Calculated properties

We ran r2SCAN on Zn2Cu2Eu3P4 (P-3m1) and found that its E_form is -0.95 eV per atom.

When CaRe3(OH)3S4·3H2O (P-3) is calculated with r²SCAN+rVV10, the E_form is -1.20 eV per atom.